At the transition-state theory on HSE06-D3(BJ)//r2SCAN+rVV10 with a ωB97M-V cluster correction level, the reaction O-GaMe2* + AcOH → O-GaMe(OAc)* + CH4 (co-reactant's ligand exchange; following O-H* + GaMe3 → O-GaMe2* + CH4; the grafted Ga is bonded to one O and one OH of the surface) on α-cristobalite SiO2(101) with 4.9 single silanols per nm² (1.63 nm² cell) (remark: r2SCAN+rVV10 missed its lab check on barriers) shows a decadic logarithm of the rate of passage over the barrier (s⁻¹ per empty site) starting from gas at 1 Torr and 200 °C of 1.5, a decadic logarithm of the rate of passage over the barrier (s⁻¹ per empty site) starting from gas at 1 Torr and 300 °C of 1.3, a decadic logarithm of the rate of passage over the barrier (s⁻¹ per empty site) starting from gas at 1 Torr and 400 °C of 1.2, a log10 of the rate constant (s⁻¹) for reaction from the adsorbed state at 100 °C of 1.8, a log10 of the rate constant (s⁻¹) for reaction from the adsorbed state at 200 °C of 4.1 and a log10 of the rate constant (s⁻¹) for reaction from the adsorbed state at 300 °C of 5.6.

At the transition-state theory on r2SCAN+rVV10 level, the etch step (*Ge)2(*GeH)Ge(OH) + HCl(g) → (*Ge)2GeCl(OH) + *GeH2 (HCl breaking the Ge-Ge dimer bond) on (2×1)-reconstructed Ge(100) surface with one OH/H pair on every dimer and all OH on the same side of the row (at the Ge coordinated before reaction to one O (1.80 Å) and three Ge (2.44, 2.45, 2.51 Å), the 2.51 Å bond breaking, 1.28 nm² cell) (remark: this method missed its lab check on barriers; a higher saddle may lie on the way; a lower path may exist) shows a log base 10 of the number of barrier crossings per second per open site from the gas at 250 °C and 1 Torr of -5.2 and a log base 10 of the number of barrier crossings per second per open site from the gas at 600 °C and 1 Torr of -1.9.